Simulation summary

compound	space group	system	method	remark	result
Mg2Ir2P	#127	-	DFT (PBEsol)	without LO-TO splitting	top zone-centre optical mode 422 cm^-1
KNaTiWN4	#82	-	DFT (PBEsol)	-	K0 59 GPa
Ba4PBiO	#107	[100]–[001] shear strain: +2.25%	r2SCAN meta-GGA	without LO-TO splitting	top zone-centre optical mode 282 cm^-1
Nb2RuCu	#65	-	SevenNet-0 (machine-learned potential)	-	mean atomic volume 15.9 A^3/atom
Sr2SbBr	#141	-	r2SCAN meta-GGA	-	calculated VBM–CBM gap 1.30 eV
TaV2Mn	#71	-	r2SCAN meta-GGA	without LO-TO splitting	top zone-centre optical mode 298 cm^-1
ordered In0.25Ga0.25Al0.5Sb	#115	-	AM05	-	calculated Eg^dir 0.433 eV
CrGe (chromium monogermanide)	#198	(001)-plane biaxial strain: +1.5%	rev-vdW-DF2+SOC	-	density of states within about 0.2 eV of the Fermi energy 1.010 states/eV per atom; largest local magnetic moment (spin contribution) 1.062 μ_B; magnitude of the largest atomic orbital magnetic moment 0.004 μ_B
MgAgInAl	#8	-	DFT (PBEsol)	-	mass density 5.501 g/cm^3; ⟨dNN⟩ 2.758 Å; length of lattice vector a 7.745 Å; unit-cell edge length b 4.488 Å; c lattice constant 5.409 Å; lattice parameter β (conventional cell) 118.4 degrees
YCuSe2	#12	in the unit cell of ScCuSe2	HSE06 hybrid DFT	-	calculated Eg^dir 1.679 eV
FrCs2I3Br6	#12	-	r2SCAN meta-GGA	without LO-TO splitting	top zone-centre optical mode 172 cm^-1
TiNbPt6	P4/mmm	on the lattice of TiNbRu6	OFR2	-	density of states within about 0.2 eV of the Fermi energy 0.954 states/eV per atom